DFT results

According to revPBE, the (110) surface of zinc-blende AlN (10.8 Å thick) has a VBM depth below vacuum of 5.45 eV. As measured, AlN (P63mc) has an ionisation energy of 9.5 eV (air-exposed epitaxial film, unchanged after sputter and anneal, synchrotron ARUPS).
According to DFT-PBE, ZrAlB4 (Pmmm) (under +1% of biaxial strain in the (001) plane ({10-10} on the underlying hexagonal axes)) has a N(E) within ~0.4 eV of EF of 0.179 states/eV per atom.
According to DFT-PBEsol, the (001) surface of Ti2CN (Pmmn) (6.0 Å film) has a calculated electronic band gap of 0.00 eV.
According to DFT-PBE, Ga2NAs (P3m1) has a V/N of 17.4 Å³/atom.
At the DFT-PBEsol level, trigonal B1 In1 N1 Sb1 (P3m1) shows a ΔEf of 0.11 eV per atom.
At the DFT (LDA) level, a (0001) slab of Ni1 Pt2 (approx. thickness: 13 Å, orientation: {111} (parent cubic basis), substitution: Rh for outermost Pt) shows a vacuum work function of 5.43 eV.
According to DFT-PBEsol, C substituting for P (site 1 of 2) in GaAlP2 (Pmc21) (1 in 16) has a substitutional energy of 2.50 eV.
At the DFT (r2SCAN) level, a S dopant on a B site in α-MoB2 (P6/mmm) (1 in every 16 substituted) (remark: doubtful) shows a lattice parameter c of 3.755 Å and a ⟨d⟩ from the doped site to its 3 NNs of 2.230 Å.
According to DFT-PBEsol, the neutral Cd vacancy (site 6 of 6) in monoclinic Cd3 Se1 Te2 (Pm) (24-atom supercell, elemental reference states) has a formation energy of 2.64 eV.
At the SevenNet-l3i5 (machine-learned potential) level, the (11-20) surface of rhombohedral Cd5 S2 Se1 Te2 (R3m) (4.3 Å thick) shows a surface energy σ of 0.17 J m⁻².
According to DFT (LDA), the (001) surface of cubic Re1 S1 Te1 (F-43m) (5.0 Å thick) (remark: doubtful: it includes the strain energy of another functional's geometry) has a surface energy σ of 0.86 J m⁻².
According to DFT-PBE, the (010) surface of orthorhombic PtSi (Pnma) (9.0 Å film) has a vacuum work function of 4.94 eV. In the lab, PtSi (Pnma) shows a work function of 5.4 eV (approximate mid-value of reported values).
According to MACE-MPA-0 (machine-learned potential), a P dopant on an O site (next to 1 Ge, 1 Si and 1 Ti) in orthorhombic Ge1 O8 Si1 Sn1 Ti1 (Imm2) (1 in every 24 substituted) has a substitutional energy of 6.89 eV.
At the DFT-PBEsol level, a B dopant on a C site in trigonal C1 Hf1 N3 Zr3 (P3m1) (1 in every 4 substituted) shows a N(E) within ~0.4 eV of EF of 0.271 states/eV per atom.
According to DFT-PBEsol, the neutral Mg vacancy in monoclinic Cd1 Mg1 O3 Zn1 (P21) (24 atoms/cell) has a net spin magnetic moment per cell of 2 μB and a maximum atom-resolved spin moment of 0.385 μB.
At the DFT-PBE level, Mn substituting for Ru (site 3 of 4) in Ru4Ir (P-3m1) (12.5% Mn) shows a unit-cell edge length a of 2.715 Å, a lattice parameter c of 21.39 Å, a ⟨d⟩ from the doped site to its 12 NNs of 2.626 Å and a ΔV_atom/V_atom of -1.879 %.
According to HSE06@PBE, the (010) surface of monoclinic Al1 As1 In1 P1 (Cc) (12.2 Å thick) has an electron affinity of 3.84 eV.
At the DFT-PBE level, Zn substituting for In in Heusler LuCu2In (Fm-3m) (1 in 8) shows a unit-cell edge length a of 6.541 Å, a ⟨d⟩ from the doped site to its 8 NNs of 2.738 Å and a ΔV_atom/V_atom of -0.983 %.
According to BLYP+U, a (110) slab of S1 Zn1 (thickness ≈ 10 Å) has a calculated electronic band gap of 2.83 eV.
According to hybrid DFT (HSE06), cubic ordered Al0.75In0.25N (Pm-3m) has a calculated largest energy gap near the Fermi level of 3.084 eV and a calculated energy separation between the highest filled and lowest empty states of 3.084 eV.
At the PBE+D3(BJ) level, an As dopant on a S site (next to 3 Mo) in hexagonal Mo1 S4 Ta1 (P-6m2) (1 in every 36 substituted) shows a unit-cell edge length a of 3.234 Å, a lattice parameter c of 11.97 Å, a ⟨d⟩ from the doped site to its 3 NNs of 2.551 Å and a ΔV_atom/V_atom of -0.015 %.
According to DFT (r2SCAN), the (111) surface of L12 Pt3Cd (9.2 Å thick) has a surface energy σ of 1.35 J m⁻².
At the PBE+D3(BJ) level, a sheet of Bi2Te2Se (R-3m) (2 layers) shows a calculated electronic band gap of 0.48 eV. As measured, Bi2Te2Se (R-3m) has a band gap of 0.3 eV (n-type).
According to DFT-PBEsol, a neutral native K interstitial in Ruddlesden–Popper K2NiF4 (28 atoms/cell) has a calculated energy separation between the highest filled and lowest empty states of 0.000 eV.